Calculated properties

1. Sr4Sn2PO7 (Cm), small pair separation: SCAN0 calculated widest band gap in the vicinity of the Fermi level 2.206 eV, calculated highest occupied to lowest unoccupied eigenvalue gap 2.206 eV
2. La2Ni2In (P4/mbm): MACE-MPA-0 (machine-learned potential) cell volume per atom 22.8 Å³ per atom
3. HfZr2NbN4 (P4/mmm): GGA-PBEsol lowest zone-center optical phonon frequency (negative if imaginary) 121.0 cm^-1
4. TaW2S6 (Cm), neutral sulfur-site vacancy (VS) (site 2 of 6), pure-element reservoirs, 27-atom supercell: r²SCAN+D3(BJ) E_f 3.53 eV
5. InGa7P6Sb2 (Pm), neutral phosphorus-on-antimony antisite defect (PSb) (next to 4 Ga), 32-atom simulation cell: HSE calculated widest band gap in the vicinity of the Fermi level 1.258 eV, calculated highest occupied to lowest unoccupied eigenvalue gap 1.258 eV
6. TaCo2Cu (Fm-3m), Mn substituting for Ta, 1 in 8: r²SCAN (remark: doubtful: it includes the strain energy of another functional's geometry) energy of substitution 0.91 eV
7. Hf3Rh4In (C2/m): r²SCAN (remark: doubtful: the cells may differ in a second way, such as a distortion that only some of them made, so their differences needn't come from the stated change) unit cell dimension a 8.036 Å, length of lattice vector b 4.520 Å, lattice parameter c 8.113 Å
8. PdAgO3 (Cmmm), N substituting for O (3-fold site), 1 in 18: r²SCAN unit cell dimension a 7.269 Å, length of lattice vector b 10.41 Å, lattice parameter c 3.099 Å, average distance from the dopant site to its 3 nearest neighbors 2.005 Å, per-atom volume change ΔV/V0 -0.348 %
9. Nb3Fe7CoAl (P3m1), neutral aluminum-on-iron antisite defect (AlFe) (next to 6 Fe), 36-atom simulation cell: r²SCAN+rVV10 (remark: not the ground state) DOS within ~0.4 eV of EF 0.759 states/eV per atom, spin polarization near the Fermi level 19.14 %, net magnetic moment of the simulation cell (spin only) 46 Bohr magnetons, largest local spin magnetic moment μ_spin 2.544 Bohr magnetons
10. CuSbS2 (C2/c), (110) slab, thickness t = 4.9 Å: SOGGA (remark: doubtful: it includes the strain energy of another functional's geometry) specific surface energy 0.11 J/m²
11. Zr4NbPd3 (P4/mmm): PET-MAD-S 1.6 (machine-learned potential) (remark: without LO-TO splitting) top zone-centre optical mode 207 cm^-1
12. Sn2HgBi2 (P-1), (100) slab, thickness t = 8.8 Å: DFT-LDA work function φ 4.15 eV
13. ZrNb2C3 (Immm), neutral zirconium-site vacancy (VZr), 30-atom simulation cell: HSE DOS within ~0.4 eV of EF 0.221 states/eV per atom
14. NbW4 (C2/m), (100) surface, 6.5 Å film: r²SCAN+SOC work function φ 4.34 eV
15. t-ZrO2, zirconium-site palladium (PdZr), site fraction 1/16: HSE energy of substitution 11.07 eV
16. NaH3O2 (Pbca), neutral hydrogen-site vacancy (VH) (site 3 of 3), 48-atom simulation cell: r²SCAN+D3(BJ) (remark: doubtful: differences from other cells or methods may come from unequal k-meshes, smearings or other settings) largest local spin magnetic moment μ_spin 0.273 Bohr magnetons
17. Y6CoCu5 (Immm): GGA-PBEsol (remark: without LO-TO splitting) top zone-centre optical mode 178 cm^-1
18. Si2SSe3 (Cm), selenium-site iodine (ISe) (site 1 of 3), site fraction 1/24: M08-HX calculated highest occupied to lowest unoccupied eigenvalue gap 2.627 eV, net magnetic moment of the simulation cell (spin only) 1 Bohr magnetons, largest local spin magnetic moment μ_spin 0.153 Bohr magnetons
19. LaCuGa (P-62m): PET-OMAD-S (machine-learned potential) cell volume per atom 19.9 Å³ per atom
20. Na2ZnSnS4 (I-42m): PET-MAD-S 1.6 (machine-learned potential) bulk modulus 41 GPa
21. TaW4S8Se2 (Cm), nanosheet, 2 monolayers: r²SCAN+D3(BJ) work function φ 5.73 eV
22. Ca6Zn5Ga (Cmmm): HISS DOS within ~0.4 eV of EF 0.473 states/eV per atom
23. Ta3Si (I-4), (110) slab, thickness t = 14.4 Å: r²SCAN+SOC (remark: doubtful: it includes the strain energy of another functional's geometry) specific surface energy 2.56 J/m²
24. Hg5Se2Te3 (I-4m2): Stillinger-Weber (force field) bulk modulus 46 GPa